Calculations on KAgGa2S4 (I-42m) with GW (G0W0 from PBEsol) yield a calculated VBM–CBM gap of 2.15 eV. Experimentally, SnSe2 (phase not stated) has a band gap of 1.0 eV (single crystal, indirect). With BEEF-vdW, we obtain for tin(IV) selenide (R$\bar{3}$m) a calculated VBM–CBM gap of 0.55 eV.